First-principles data

When P in place of Ge or Si at the interface of SiO2 on Si0.75Ge0.25(001) (1.66×10¹⁴ per cm²) is calculated with HSE06 (remark: a nearly equal site gives another shift; an idealized interface; this method failed its lab check), the bulk-to-interface segregation energy ΔE_seg (Si₀.₇₅Ge₀.₂₅ bulk reference) is -0.04 eV.